Relaxed structures from a DFT study of these cases:
- a Ga dangling bond (backed by two As and one O) with added OH near the interface of Al2O3 on cation-terminated In0.5Ga0.5As(001)
- a Ga dangling bond (backed by two As and one O) near the interface of Al2O3 on cation-terminated In0.5Ga0.5As(001)

They can include metastable forms and reference structures, such as a clean host or a free molecule. Learned potentials proposed many of the starting structures, and made any amorphous part.

A periodic cell (Al58As48Ga28H2In28O99), relaxed in r2SCAN:
263
Lattice="11.849 0 0 0 11.7451 0 0.4268 0.5867 31.418" pbc="T T T"
In 0.484 0.137 0.028
Ga 9.184 3.157 0.108
O 7.904 10.612 0.104
Ga 2.682 3.6 0.258
In 11.473 6.617 0.256
In 6.179 0.075 0.448
Ga 9.035 9.323 0.822
Ga 2.942 9.197 0.855
As 7.691 1.844 1.645
As 4.486 4.863 1.564
As 1.801 1.736 1.719
As 10.33 4.732 1.678
As 1.586 7.492 1.831
As 7.62 7.517 1.77
As 10.6 10.826 1.877
As 4.469 10.652 1.999
In 0.149 3.231 3.102
In 5.989 3.304 3.095
Ga 9.065 0.403 3.22
Ga 3.131 6.143 3.239
Ga 8.961 6.102 3.259
In 6.05 9 3.287
In 0.129 9.153 3.311
Ga 3.075 0.415 3.361
As 7.69 10.575 4.625
As 4.519 1.837 4.722
As 10.379 1.872 4.694
As 1.738 4.663 4.653
As 7.584 4.669 4.701
As 4.394 7.638 4.75
As 10.357 7.612 4.685
As 1.743 10.606 4.762
In 6.089 0.277 6.139
In 0.144 6.16 6.134
Ga 9.008 9.108 6.139
In 0.091 0.339 6.162
Ga 3.094 3.248 6.172
Ga 8.991 3.26 6.179
In 6.029 6.166 6.186
Ga 3.074 9.137 6.223
As 1.717 1.784 7.632
As 7.651 1.762 7.638
As 10.374 4.715 7.625
As 1.704 7.643 7.641
As 7.633 7.663 7.624
As 4.469 10.595 7.644
As 10.357 10.578 7.614
As 4.434 4.703 7.653
Ga 3.077 0.309 9.095
Ga 9.006 0.289 9.103
In 6.043 3.23 9.111
In 11.954 3.235 9.114
Ga 3.07 6.172 9.099
Ga 9.009 6.189 9.079
In 6.032 9.107 9.127
In 11.934 9.105 9.101
As 1.686 10.586 10.546
As 10.369 1.746 10.582
As 4.434 1.77 10.571
As 1.688 4.737 10.566
As 7.647 4.729 10.553
As 4.442 7.603 10.577
As 10.363 7.617 10.582
As 7.641 10.571 10.577
In 6.067 0.328 12.039
Ga 3.051 3.259 11.999
Ga 9.009 3.258 12.016
Ga 3.021 9.069 11.973
Ga 8.979 9.069 12.035
In 11.956 0.277 12.083
In 6.064 6.166 12.082
In 11.957 6.17 12.099
As 4.41 10.53 13.36
As 1.673 1.85 13.485
As 7.646 1.843 13.494
As 4.428 4.679 13.493
As 10.331 10.508 13.503
As 10.373 4.667 13.554
As 7.668 7.615 13.579
As 1.683 7.676 13.557
Ga 3.085 0.296 14.75
Ga 9.002 0.315 14.891
Ga 3.065 6.144 14.941
In 5.995 9.158 14.903
In 5.978 3.215 15.02
In 11.942 3.239 15.117
Ga 9.031 6.094 15.073
In 11.816 9.012 15.082
As 1.621 10.726 16.209
As 4.507 1.488 16.337
As 7.469 10.788 16.303
As 4.508 7.581 16.387
As 10.375 1.601 16.497
As 7.656 4.564 16.529
As 1.782 4.73 16.496
As 10.393 7.453 16.692
Ga 2.905 9.07 17.41
Ga 8.762 9.128 17.491
Ga 3.078 2.923 17.636
In 6.422 6.452 17.807
In 0.429 0.5 18.021
Ga 8.882 2.835 18.01
O 1.529 8.02 18.146
In 6.09 0.405 18.289
In 0.522 6.195 18.336
O 7.388 8.175 18.385
O 1.631 2.135 18.588
O 7.853 1.514 18.924
O 4.347 3.343 18.948
H 9.649 3.727 19.02
O 2.825 10.03 19.089
O 8.755 10.184 19.108
O 3.37 6.027 19.527
O 4.343 0.708 19.599
Al 1.369 8.994 19.592
O 5.744 10.261 19.661
O 0.75 4.628 19.781
Al 4.585 4.848 19.799
O 6.079 5.837 19.796
Al 7.238 9.307 19.759
O 11.517 9.341 19.831
O 11.653 11.774 19.937
Al 1.174 2.959 20.084
Al 10.201 10.645 20.12
Al 4.059 10.79 20.141
O 11.802 6.952 20.466
Al 4.391 2.254 20.581
Al 8.02 1.49 20.749
O 11.471 2.514 20.797
O 6.286 2.221 20.9
O 2.28 8.311 20.947
Al 3.115 6.806 21.025
O 9.581 0.499 21.111
O 2.626 2.935 21.097
O 7.21 8.218 21.191
Al 0.474 5.513 21.27
Al 11.017 8.336 21.326
O 4.768 4.037 21.388
Al 6.219 6.72 21.368
O 9.6 9.535 21.391
O 8.577 3.112 21.496
Al 11.422 0.859 21.622
O 3.214 10.6 21.789
Al 10.307 3.295 21.927
Al 6.723 3.707 21.924
O 7.351 11.931 21.91
O 2.139 5.653 22.016
O 4.575 6.926 21.997
O 4.319 1.197 22.168
O 10.965 4.913 22.247
O 1.256 0.917 22.337
O 6.928 5.453 22.384
Al 3.114 4.078 22.464
O 9.912 7.392 22.463
Al 8.513 8.553 22.491
O 0.352 9.038 22.508
Al 2.175 9.226 22.475
Al 5.999 1.092 22.616
Al 8.986 11.503 22.802
Al 2.878 12.092 22.774
O 10.872 11.436 23.015
O 11.02 2.302 23.216
O 6.538 2.699 23.362
Al 10.261 6.034 23.505
O 1.64 3.723 23.61
O 2.904 8.067 23.641
O 4.215 4.748 23.74
O 8.575 9.971 23.66
Al 1.066 2.03 23.772
O 7.633 7.698 23.833
Al 11.815 10.212 23.797
O 8.83 1.174 23.947
Al 3.872 6.539 23.852
Al 7.176 6.024 24.097
O 1.797 10.297 24.056
O 2.749 1.191 24.331
O 8.915 5.204 24.261
O 11.77 6.358 24.427
O 6.185 12.196 24.371
Al 7.323 1.783 24.62
Al 1.209 5.106 24.706
O 5.355 6.872 24.73
Al 10.311 1.682 24.873
Al 8.201 8.944 25.087
Al 2.421 8.965 25.092
O 12.08 1.442 25.205
O 11.039 9.545 25.223
Al 5.039 4.418 25.329
O 6.774 4.765 25.289
O 2.668 5.917 25.279
O 6.392 9.56 25.396
O 9.5 7.567 25.549
Al 8.526 4.148 25.702
Al 11.429 7.764 25.691
Al 3.669 1.372 25.841
O 4.546 2.855 25.802
O 10.235 3.353 25.757
Al 5.427 8.192 25.899
Al 6.097 11.23 25.852
O 7.848 2.519 26.082
O 1.268 8.299 26.214
O 3.748 8.751 26.216
O 9.764 0.496 26.262
O 1.019 4.302 26.277
O 4.582 11.748 26.549
O 8.616 9.695 26.695
Al 10.302 10.497 26.684
Al 0.704 1.022 26.806
Al 2.615 5.05 27
O 4.548 5.232 27.041
O 11.166 6.572 27.047
Al 9.405 6.652 27.046
O 12.085 11.149 27.046
O 2.367 1.378 27.086
Al 11.415 3.665 27.061
O 6.611 7.48 27.073
O 6.96 12.064 27.203
O 8.764 5.037 27.252
Al 8.481 1.277 27.355
Al 2.623 8.071 27.589
O 11.573 2.073 27.86
O 1.952 6.426 27.981
Al 7.661 8.832 28.034
Al 5.665 6.351 28.123
O 2.925 3.733 28.199
O 10.833 9.437 28.208
Al 5.419 12.126 28.328
O 4.872 2.101 28.444
Al 4.738 3.826 28.351
Al 12.135 6.198 28.437
O 4.209 7.56 28.399
O 6.097 9.718 28.442
O 8.886 7.449 28.47
O 8.88 2.665 28.555
O 6.368 4.675 28.593
Al 12.216 10.409 28.61
Al 3.039 1.866 28.675
Al 8.103 4.237 28.736
O 11.747 4.492 28.662
O 1.961 9.505 28.689
O 9.244 12.044 28.806
O 3.719 11.874 29.123
Al 10.547 1.442 29.211
Al 5.217 8.585 29.424
Al 10.017 8.465 29.456
O 8.46 9.491 29.529
O 11.453 7.172 29.675
O 11.761 11.783 29.699
O 6.233 7.162 29.75
Al 3.024 10.456 29.754
Al 8.073 11.152 29.759
O 6.526 12.049 29.82
O 1.785 2.12 29.943
Al 0.711 3.54 29.95
O 4.414 4.033 30.268
O 8.424 4.778 30.452
O 10.956 2.687 30.566
O 4.191 9.38 30.582
H 5.272 4.011 30.707
O 1.501 4.735 30.982
O 10.501 8.826 31.171
O 2.153 10.786 31.248
In 7.088 6.32 31.412

A periodic cell (Al58As48Ga28H2In28O99), relaxed in HSE06:
263
Lattice="11.849 0 0 0 11.7451 0 0.4268 0.5867 31.418" pbc="T T T"
In 6.532 5.647 0.006
In 0.495 0.099 0.054
Ga 9.053 3.105 0.069
O 7.839 10.563 0.126
In 11.393 6.591 0.271
In 6.093 0.024 0.439
Ga 2.58 3.273 0.367
Ga 2.912 9.152 0.832
Ga 8.944 9.253 0.832
As 4.391 4.688 1.472
As 7.621 1.773 1.642
As 10.234 4.683 1.648
As 7.513 7.444 1.765
As 1.527 7.459 1.806
As 1.608 1.623 1.9
As 10.542 10.752 1.862
As 4.417 10.602 2.018
In 5.925 3.23 3.071
Ga 9.009 0.335 3.206
In 11.838 3.209 3.16
Ga 3.067 6.043 3.15
Ga 8.881 6.048 3.245
In 5.984 8.942 3.299
In 0.071 9.1 3.309
Ga 3.009 0.317 3.418
As 1.671 4.615 4.632
As 7.627 10.518 4.626
As 4.465 1.782 4.724
As 10.281 1.8 4.729
As 7.507 4.605 4.689
As 4.321 7.54 4.71
As 10.298 7.553 4.673
As 1.672 10.517 4.8
In 6.038 0.226 6.138
In 0.091 6.114 6.121
Ga 8.957 9.056 6.133
In 11.885 0.289 6.17
Ga 3.035 3.203 6.16
Ga 8.905 3.205 6.193
In 5.97 6.114 6.168
Ga 3.022 9.041 6.221
As 1.663 1.74 7.628
As 4.385 4.657 7.646
As 10.323 4.667 7.614
As 7.574 7.61 7.613
As 4.421 10.53 7.628
As 10.307 10.527 7.618
As 7.579 1.709 7.657
As 1.644 7.578 7.652
Ga 8.961 0.245 9.107
Ga 3.037 0.259 9.08
In 5.988 3.195 9.113
In 11.909 3.198 9.105
Ga 3.028 6.123 9.103
Ga 8.965 6.147 9.07
In 5.993 9.066 9.117
In 11.894 9.067 9.099
As 7.603 4.69 10.55
As 1.646 10.547 10.543
As 4.393 1.726 10.567
As 10.335 1.709 10.579
As 1.643 4.692 10.568
As 4.41 7.566 10.573
As 10.326 7.579 10.576
As 7.596 10.528 10.579
In 6.037 0.3 12.033
Ga 3.018 3.221 11.997
Ga 8.979 3.227 12.009
Ga 2.996 9.041 11.97
Ga 8.951 9.036 12.032
In 11.93 0.252 12.075
In 6.037 6.141 12.077
In 11.928 6.145 12.09
As 4.388 10.507 13.362
As 1.644 1.816 13.49
As 7.616 1.812 13.491
As 10.352 4.642 13.545
As 4.407 4.651 13.484
As 10.309 10.486 13.497
As 1.655 7.649 13.551
As 7.64 7.587 13.579
Ga 3.071 0.276 14.76
Ga 8.986 0.295 14.891
Ga 3.051 6.125 14.932
In 5.986 9.149 14.896
In 5.963 3.2 15.01
In 11.928 3.228 15.103
Ga 9.015 6.071 15.066
In 11.807 9.007 15.066
As 1.6 10.712 16.222
As 4.506 1.476 16.341
As 7.458 10.769 16.312
As 4.503 7.57 16.373
As 10.369 1.596 16.49
As 7.635 4.554 16.524
As 1.765 4.716 16.489
As 10.391 7.444 16.675
Ga 2.909 9.064 17.411
Ga 8.769 9.118 17.499
Ga 3.078 2.921 17.637
In 6.42 6.461 17.795
In 0.422 0.514 18.018
Ga 8.872 2.83 18.004
O 1.54 8.015 18.158
In 6.1 0.404 18.289
In 0.508 6.205 18.308
O 7.386 8.175 18.387
O 1.625 2.14 18.586
O 7.86 1.503 18.93
O 4.35 3.343 18.943
H 9.644 3.726 19.014
O 2.852 10.029 19.088
O 8.781 10.167 19.117
O 3.391 6.027 19.509
O 4.369 0.715 19.606
Al 1.388 9.002 19.591
O 5.762 10.273 19.674
O 0.738 4.636 19.759
Al 4.599 4.846 19.789
O 6.085 5.845 19.779
Al 7.25 9.31 19.757
O 11.545 9.359 19.846
O 11.683 11.784 19.943
Al 1.18 2.973 20.076
Al 10.226 10.653 20.131
Al 4.074 10.803 20.15
O 11.821 6.971 20.46
Al 4.408 2.26 20.584
Al 8.053 1.487 20.753
O 11.506 2.512 20.837
O 6.311 2.217 20.9
O 2.305 8.334 20.945
Al 3.128 6.823 20.99
O 9.615 0.497 21.114
O 2.632 2.949 21.085
Al 0.486 5.526 21.244
O 7.233 8.218 21.187
Al 6.233 6.723 21.348
Al 11.052 8.353 21.335
O 4.791 4.032 21.37
O 9.631 9.539 21.399
O 8.614 3.104 21.5
Al 11.475 0.853 21.634
O 3.234 10.638 21.801
Al 6.752 3.696 21.906
O 7.391 11.947 21.924
Al 10.339 3.289 21.962
O 2.151 5.674 21.982
O 4.587 6.946 21.968
O 4.342 1.213 22.184
O 10.998 4.919 22.237
O 6.972 5.449 22.341
O 1.296 0.94 22.405
Al 3.098 4.098 22.431
O 9.944 7.4 22.467
Al 8.54 8.558 22.484
O 0.385 9.056 22.521
Al 2.2 9.266 22.462
Al 6.027 1.105 22.609
Al 9.029 11.506 22.804
Al 2.916 12.118 22.846
O 10.916 11.443 23.01
O 11.059 2.332 23.273
O 6.575 2.704 23.352
Al 10.325 6.044 23.495
O 1.652 3.758 23.614
O 2.923 8.115 23.621
O 4.192 4.786 23.668
O 8.598 9.969 23.651
Al 1.089 2.071 23.814
Al 3.843 6.581 23.784
O 7.648 7.695 23.822
Al 11.854 10.231 23.807
O 8.902 1.167 23.954
Al 7.328 5.994 24.025
O 1.837 10.341 24.056
O 8.993 5.185 24.235
O 6.228 0.466 24.365
O 2.832 1.286 24.395
O 11.798 6.368 24.444
Al 7.391 1.777 24.582
Al 1.23 5.118 24.734
O 5.315 6.825 24.717
Al 10.359 1.702 24.93
Al 2.444 8.988 25.084
Al 8.22 8.952 25.082
Al 5.066 4.703 25.213
O 6.831 4.805 25.229
O 2.674 5.954 25.245
O 11.072 9.573 25.234
O 12.142 1.502 25.276
O 6.399 9.555 25.384
O 9.519 7.576 25.537
Al 8.565 4.157 25.712
Al 11.444 7.784 25.701
O 10.27 3.385 25.802
Al 6.122 11.239 25.842
Al 3.72 1.495 25.938
O 4.625 3.082 25.923
Al 5.438 8.17 25.878
O 7.871 2.532 26.038
O 1.288 8.33 26.205
O 3.77 8.766 26.2
O 9.787 0.519 26.29
O 1.077 4.327 26.322
O 4.621 11.817 26.531
O 8.642 9.71 26.673
Al 10.332 10.53 26.686
Al 0.824 1.089 26.88
O 4.572 5.4 26.88
Al 2.665 5.127 27.024
Al 9.407 6.672 27.044
Al 11.462 3.675 27.096
O 11.17 6.586 27.05
O 6.6 7.493 27.079
O 12.145 11.214 27.062
O 2.463 1.538 27.211
O 8.723 5.078 27.246
O 7.002 12.046 27.192
Al 8.485 1.312 27.374
Al 2.643 8.115 27.584
Al 4.89 3.694 27.67
O 11.574 2.084 27.885
O 1.954 6.477 27.976
Al 7.668 8.864 28.013
Al 5.615 6.361 28.12
O 3.176 3.868 28.235
O 10.872 9.463 28.19
Al 5.463 12.135 28.321
O 5.017 2.117 28.353
Al 12.145 6.222 28.439
O 4.198 7.584 28.402
O 6.103 9.723 28.446
O 8.718 2.702 28.518
O 6.257 4.652 28.491
O 8.893 7.486 28.455
Al 0.419 10.415 28.593
Al 7.997 4.256 28.706
O 11.768 4.515 28.689
O 2.024 9.559 28.666
O 9.264 12.1 28.844
Al 3.206 2.044 28.933
Al 10.648 1.358 29.241
O 3.801 11.942 29.172
Al 10.024 8.495 29.436
Al 5.227 8.584 29.42
O 8.491 9.541 29.48
O 11.483 7.21 29.671
Al 3.084 10.513 29.743
O 11.781 11.727 29.73
O 6.201 7.13 29.75
Al 8.092 11.184 29.774
O 6.547 12.062 29.817
O 1.65 2.107 29.913
Al 0.613 3.526 30.019
H 4.893 3.115 30.394
O 8.3 4.76 30.438
O 10.862 2.671 30.555
O 4.034 2.766 30.641
O 4.21 9.392 30.576
O 1.479 4.616 31.08
O 10.42 8.767 31.182
O 2.176 10.791 31.224

A periodic cell (Al58As48Ga28H2In28O99), relaxed in HSE06:
263
Lattice="11.849 0 0 0 11.7451 0 0.4268 0.5867 31.418" pbc="T T T"
In 6.543 5.666 0.018
In 0.51 0.081 0.098
Ga 9.113 3.13 0.061
O 7.812 10.659 0.2
In 5.846 0.369 0.345
In 11.365 6.728 0.297
Ga 2.841 3.131 0.435
Ga 8.914 9.343 0.845
Ga 2.953 9.185 0.864
As 4.457 4.725 1.531
As 7.661 1.788 1.613
As 10.303 4.717 1.623
As 1.558 7.487 1.817
As 7.556 7.463 1.76
As 1.669 1.593 1.923
As 10.571 10.764 1.89
As 4.474 10.644 2.003
In 0.06 3.234 3.134
In 6.013 3.259 3.08
Ga 9.026 0.368 3.193
Ga 3.106 6.071 3.167
Ga 8.927 6.065 3.237
In 6.031 8.981 3.27
In 0.112 9.117 3.333
Ga 3.05 0.281 3.444
As 1.711 4.635 4.637
As 7.662 10.543 4.624
As 4.506 1.799 4.708
As 10.322 1.834 4.703
As 7.563 4.636 4.706
As 4.362 7.588 4.702
As 10.33 7.569 4.678
As 1.698 10.526 4.839
In 6.065 0.247 6.132
In 0.122 6.125 6.122
Ga 8.983 9.076 6.13
In 11.902 0.32 6.166
Ga 3.077 3.211 6.151
Ga 8.954 3.223 6.192
In 5.999 6.144 6.157
Ga 3.058 9.05 6.238
As 7.614 1.724 7.649
As 1.694 1.757 7.624
As 4.418 4.675 7.637
As 10.358 4.682 7.623
As 7.602 7.628 7.614
As 4.454 10.548 7.633
As 10.334 10.546 7.616
As 1.674 7.585 7.658
Ga 3.06 0.272 9.077
Ga 8.984 0.256 9.104
In 6.017 3.207 9.101
In 11.94 3.208 9.106
Ga 3.055 6.127 9.102
Ga 8.988 6.16 9.067
In 6.019 9.078 9.118
In 11.918 9.079 9.092
As 7.624 4.7 10.547
As 1.667 10.558 10.541
As 4.417 1.74 10.561
As 10.358 1.72 10.577
As 1.668 4.7 10.571
As 4.432 7.576 10.572
As 10.348 7.593 10.573
As 7.619 10.539 10.579
In 6.051 0.307 12.026
Ga 3.039 3.225 11.996
Ga 8.995 3.233 12.004
Ga 3.012 9.046 11.965
Ga 8.967 9.043 12.029
In 11.946 0.257 12.071
In 6.053 6.145 12.072
In 11.944 6.152 12.083
As 4.403 10.512 13.358
As 1.66 1.82 13.487
As 7.629 1.818 13.487
As 4.422 4.657 13.484
As 10.365 4.65 13.54
As 1.669 7.653 13.55
As 10.324 10.491 13.495
As 7.653 7.591 13.577
Ga 3.081 0.276 14.755
Ga 8.993 0.296 14.884
Ga 3.06 6.125 14.929
In 5.99 9.144 14.89
In 5.974 3.201 15.004
In 11.936 3.23 15.092
Ga 9.024 6.073 15.062
In 11.814 9.005 15.061
As 1.61 10.708 16.215
As 4.511 1.482 16.337
As 7.462 10.765 16.304
As 4.506 7.568 16.374
As 10.371 1.603 16.479
As 7.642 4.553 16.523
As 1.769 4.715 16.486
As 10.395 7.443 16.673
Ga 2.906 9.056 17.412
Ga 8.761 9.107 17.492
Ga 3.074 2.918 17.635
In 6.416 6.449 17.797
In 0.42 0.512 17.994
Ga 8.873 2.828 17.997
O 1.536 8.006 18.16
In 6.098 0.397 18.273
In 0.505 6.196 18.302
O 7.383 8.163 18.386
O 1.625 2.131 18.588
O 7.855 1.5 18.92
O 4.34 3.344 18.949
H 9.644 3.715 19.016
O 2.845 10.018 19.089
O 8.768 10.156 19.112
O 3.384 6.03 19.523
O 4.365 0.709 19.594
Al 1.383 8.991 19.594
O 5.754 10.262 19.672
O 0.739 4.627 19.761
Al 4.59 4.846 19.797
O 6.078 5.839 19.787
Al 7.24 9.298 19.753
O 11.539 9.348 19.851
O 11.661 11.772 19.912
Al 1.176 2.964 20.076
Al 10.212 10.633 20.117
Al 4.068 10.797 20.141
O 11.815 6.963 20.462
Al 4.408 2.258 20.571
Al 8.046 1.483 20.74
O 11.496 2.501 20.834
O 6.308 2.218 20.891
Al 3.123 6.821 21.006
O 2.297 8.33 20.955
O 9.603 0.487 21.1
O 2.626 2.94 21.093
Al 0.487 5.519 21.242
O 7.22 8.21 21.189
Al 11.039 8.341 21.335
O 4.782 4.029 21.379
Al 6.223 6.715 21.358
O 9.616 9.525 21.394
O 8.605 3.099 21.492
Al 11.454 0.828 21.592
O 3.211 10.637 21.792
Al 6.746 3.693 21.9
O 7.386 11.945 21.917
Al 10.327 3.287 21.95
O 2.147 5.667 21.992
O 4.58 6.934 21.989
O 4.346 1.205 22.159
O 10.991 4.915 22.227
O 6.969 5.441 22.347
O 1.266 0.936 22.37
Al 3.094 4.089 22.44
O 9.928 7.389 22.472
Al 8.525 8.547 22.484
O 0.366 9.042 22.524
Al 2.182 9.262 22.471
Al 6.026 1.104 22.599
Al 9.019 11.495 22.796
Al 2.899 12.136 22.788
O 10.902 11.433 22.988
O 11.026 2.357 23.283
O 6.571 2.702 23.347
Al 10.318 6.027 23.488
O 1.629 3.753 23.611
O 2.903 8.105 23.631
O 8.579 9.959 23.648
O 4.178 4.766 23.697
Al 1.04 2.071 23.773
Al 3.82 6.567 23.804
O 7.63 7.682 23.827
Al 11.828 10.22 23.805
O 8.891 1.145 23.964
Al 7.336 5.975 24.03
O 1.805 10.325 24.065
O 8.993 5.171 24.247
O 2.823 1.299 24.328
O 6.216 0.473 24.359
O 11.772 6.355 24.459
Al 7.385 1.78 24.582
Al 1.207 5.105 24.739
O 5.275 6.812 24.758
Al 10.329 1.713 24.938
Al 8.195 8.944 25.082
Al 2.408 8.975 25.092
O 12.108 1.453 25.224
Al 5.058 4.709 25.246
O 6.824 4.809 25.248
O 11.041 9.563 25.231
O 2.648 5.944 25.257
O 6.371 9.554 25.378
O 9.49 7.578 25.566
Al 8.564 4.161 25.743
Al 11.412 7.767 25.715
Al 3.729 1.483 25.839
O 10.272 3.386 25.846
Al 6.126 11.243 25.835
Al 5.405 8.177 25.895
O 7.88 2.531 26.034
O 4.644 3.056 25.962
O 1.255 8.311 26.215
O 3.734 8.769 26.213
O 9.783 0.528 26.322
O 1.063 4.309 26.325
O 4.624 11.844 26.509
O 8.604 9.732 26.665
Al 10.304 10.522 26.682
Al 0.763 1.049 26.82
O 4.531 5.373 26.918
Al 2.629 5.109 27.036
O 2.423 1.483 27.073
Al 11.467 3.679 27.14
O 11.139 6.572 27.082
Al 9.374 6.693 27.081
O 6.566 7.509 27.097
O 12.131 11.177 27.052
O 6.988 12.067 27.193
O 8.697 5.098 27.271
Al 8.482 1.322 27.407
Al 2.617 8.097 27.592
Al 4.856 3.676 27.719
O 11.605 2.068 27.89
O 1.931 6.463 27.991
Al 7.627 8.919 28.02
Al 5.594 6.362 28.138
O 3.115 3.792 28.22
O 10.824 9.481 28.194
Al 5.45 12.073 28.319
O 4.175 7.578 28.41
O 6.028 9.762 28.409
O 4.929 2.103 28.49
O 8.682 2.729 28.521
O 6.23 4.645 28.506
Al 12.122 6.231 28.478
O 8.85 7.535 28.472
Al 0.396 10.396 28.593
Al 3.09 1.887 28.702
Al 7.975 4.277 28.733
O 11.844 4.503 28.739
O 1.978 9.514 28.685
O 9.264 12.146 28.907
O 3.737 11.865 29.074
Al 10.698 1.349 29.274
Al 5.209 8.592 29.415
Al 9.968 8.544 29.452
O 8.428 9.604 29.492
O 11.443 7.232 29.693
O 11.822 11.723 29.732
O 6.191 7.146 29.754
Al 3.047 10.466 29.752
O 6.51 12.075 29.814
O 1.786 2.045 29.905
Al 8.084 11.253 29.877
Al 0.779 3.504 30.035
H 4.902 2.609 30.219
O 8.331 4.79 30.442
O 10.969 2.67 30.561
O 4.202 9.388 30.582
O 1.773 4.483 31.076
O 4.704 2.584 31.174
O 10.404 8.863 31.172
O 2.186 10.783 31.244
